[DFT-PBEsol] wurtzite Al0.83Sc0.17N with In on 4.17% of the cation sites, stress-free, one quasi-random Al38Sc8In2N48 cell: longitudinal bulk acoustic wave velocity along the c axis, open circuit = 9.24 km/s
[CCSD(T)//ωB97X-D3(BJ)] gaseous HCOOMe, name: methyl formate: IE_v = 11.15 eV, AIE = 10.78 eV
[r2SCAN+rVV10] H-covered 4H-SiC(000-1) with bilayer steps, apart from the reacting sites, reaction BH3(g) → BH2* + H* (dissociative adsorption; BH2 goes to the C atom and H to the Si atom) at an atom of a step's edge and a top atom bonded to it (bare Si and bare C), 2.62 nm² surface cell (remark: this method missed its lab check on barriers): activation energy from the adsorbed state = 0.07 eV, transition-state energy relative to the separated reactants = -2.02 eV, energy barrier of the reverse step = 1.33 eV
[PBEsol on r2SCAN geometries] CoSi2 (Fm-3m), substitutional Sn impurity at the Co site (Sn_{Co}) (remark: not checked against measurements): E_sol(Sn), μ_Sn = E_bulk(Sn), μ_Co = E_bulk(Co) = 4.06 eV
[transition-state theory on r2SCAN+rVV10] bare Ru(0001) slab, reaction Hf(NMe2)4 → Hf(NMe2)3* + NMe2* (Hf(NMe2)4 = tetrakis(dimethylamido)hafnium) at a full inhibitor layer of butylphosphonic acid (bound by BuPO3H2 → PC4H10O3* + ½ H2; 5.7 per nm²), less one molecule per cell,, 1.57 nm² supercell, gas pressure 10 Pa (remark: not checked against measurements; a surface atom is drawn up, over an unknown barrier; from a constrained structure, not a true saddle; the reference layer relaxed to a lower form; with estimated vibrations): log10 of the forward prefactor in s⁻¹ at 250 °C, with the adsorbed state as the initial state = 8.6, lg(k/s⁻¹) for the reaction starting from the adsorbed state, 250 °C = -52.1
[RPBE on r2SCAN geometries] Si3N4, recoiling N atom, β-Si3N4 structure, off the threefold axes, bonded to 3 Si, 182-atom cell at 0 K, kicked along [-0.03 -0.1 0.13 1], 60° from pointing at a bonded neighbour, on a line that passes 0.3 Å from the Si atom 3.4 Å ahead, one trajectory after a recoil of 56.3 eV (remark: not checked against measurements): excess potential energy ΔE_pot over the pristine lattice at the trajectory's highest-energy snapshot = 40.01 eV
[LAK on r2SCAN geometries] amorphous InGaZnO4 of low density (5.24 g/cm³), H atom (neighbours Ga at 1.61 Å (which has 4 O), Ga at 1.79 Å (4 O); nearest O at 2.26 and 2.41 Å) at interstitial H (charge -1; as H on metal; nearest metals Ga at 1.6 Å, Ga at 1.8 Å, Ga at 2.6 Å, Zn at 2.7 Å and Zn at 3.4 Å) (remark: such values missed their lab check, which had only other elements; a learned potential made the glass; usually not the lowest form at this charge): C_Q(²H) = 0.064 MHz, electric field gradient asymmetry parameter = 0.63
[DFT-r2SCAN] wurtzite AlN with La on 16.7% of the cation sites, with the dopants filling whole columns along c, stress-free, Al40La8N48 cell, single domain (remark: not checked against measurements): elastic stiffness C11 = 290 GPa, elastic stiffness C12 = 131 GPa, elastic stiffness C13 = 94 GPa, elastic stiffness C33 = 361 GPa, elastic stiffness C44 = 83 GPa
[DFT-PBEsol] Mg segregant at the O-terminated Rh(111)/SiO2(0001) coincidence interface (SiO2 as α-quartz), A = 0.81 nm² per solute, coincidence lattice of 13:4 surface meshes, azimuthal rotation 13.9°, SiO2 strained by -1.5% and -1.5% (remark: the same calculation in r2SCAN missed its lab check; an idealized interface, with no sites tried inside the SiO2; a lower, rearranged form isn't counted; the fracture surfaces are metastable; the bare oxygen-rich face may have a lower form): effect of solute on work of separation, per solute atom, Rice-Wang (positive = cohesion-enhancing, negative = embrittling), Rh-side fracture surface carrying the solute = 0.19 eV
[HSE06-D3(BJ)//r2SCAN+rVV10] GaN(0001), with three F for every four top Ga atoms, reaction Ga(CH3)* + F* + CH4(g) → Ga(CH3)2* + HF(g) at a top Ga atom (originally bonded to 3 N and 3 F), 1.40 nm² surface cell (remark: not checked against measurements; a state may be metastable; the polar slab has an unscreened field): reaction energy of ligand uptake = 3.20 eV
[r2SCAN+rVV10] Al_Hf–V_O pair at the 180° (100) DW in polar o-phase HfO2 (Pca2_1), with the tetragonal pattern reversed and the polar layers in register, charge +1, defect at (0, 0, 0) and (0.25, -0.25, 0.25) of the non-polar parent's cell, 3-fold O site, one defect per 51 Å² of wall (remark: not checked against measurements; the defect changes its form as the wall passes; uncorrected for its images' field, which can attract the wall): magnitude of the defect energy difference between the two domains = 0.018 eV
[r2SCAN+rVV10] perovskite SrTiO3 with 5 Sn for Ti in 8 formula units, one quasi-random cell, stress-free, space group P1 (remark: not checked against measurements; its symmetry isn't settled): CN_eff(Ti) = 5.7, maximum Ti displacement from the ideal position = 0.11 angstrom, mean bond distance around Sn = 2.045 angstrom, shortest nearest-neighbour bond length at Sn sites = 2.021 angstrom, CN_eff(Sn) = 6, maximum Sn displacement from the ideal position = 0.02 angstrom